DFT results

We ran r2SCAN ΔSCF on r2SCAN+rVV10 geometries on a surface Si atom (bonded to 3 Si, and to Si of the adsorbate; 0.3 Å below the adsorbate-free surface's top heavy atom; one of 2 alike) beside intact adsorbed SiF2 on adsorbate-free Si(100) with buckled Si-Si dimers in a p(2×2) arrangement (adsorption density 0.85 nm⁻²) (remark: its lab check passed, but had no case like this) and found that its silicon 2p3/2 ionisation energy referred to the adsorbate-free surface's vacuum level after calibration against a single measured line is 104.10 eV, its Si 2p3/2 CLS relative to the substrate component is -0.14 eV, its Si 2p3/2 core-level shift excluding final-state screening, relative to the same line of the substrate is -0.10 eV and its final-state contribution to the Si 2p3/2 core-level shift relative to the substrate peak is -0.04 eV. When a surface Si atom (bonded to 3 O, and to Al of the adsorbate; 1.7 Å below the adsorbate-free surface's top heavy atom) beside reacted AlCl (turned into AlClHO (with OH from the slab, on O and Si)) on α-cristobalite SiO2 (101) with silanol number αOH = 4.9 nm⁻² (single silanols) (adsorption density 0.61 nm⁻²) is calculated with HSE06 ΔSCF on r2SCAN+rVV10 geometries (remark: its lab check passed, but had no case like this; other products may be lower), the silicon 2p3/2 ionisation energy referred to the adsorbate-free surface's vacuum level after calibration against a single measured line is 107.54 eV and the Si 2p3/2 CLS relative to the substrate component is -1.15 eV. We ran r2SCAN ΔSCF on r2SCAN+rVV10 geometries on a surface Si atom (bonded to 4 N; 2.9 Å below the surface's top heavy atom; one of 9 alike) of β-Si3N4(0001) with 6.0 NH2 and 6.0 NH per nm² (remark: its lab check passed, but had no case like this) and found that its EB(Si 2p3/2) (E_vac = 0, calibrated to one experimental line) is 104.71 eV. When a surface Si atom (bonded to 3 Co and 3 Si, and to N of the adsorbate; level with the adsorbate-free surface's top heavy atom) beside intact adsorbed HNEt2 on clean Si-Co-Si trilayer-terminated CoSi2(111) (adsorption density 0.91 nm⁻²) is calculated with r2SCAN ΔSCF on r2SCAN+rVV10 geometries (remark: its lab check passed, but had no case like this), the binding energy of the Si 2p3/2 photoemission line (zero at the Fermi level, calibrated using one measured line) is 99.43 eV, the Si 2p3/2 CLS relative to the substrate component is 0.05 eV, the Si 2p3/2 core-level shift excluding final-state screening, relative to the same line of the substrate is 0.09 eV and the final-state contribution to the Si 2p3/2 core-level shift relative to the substrate peak is -0.04 eV.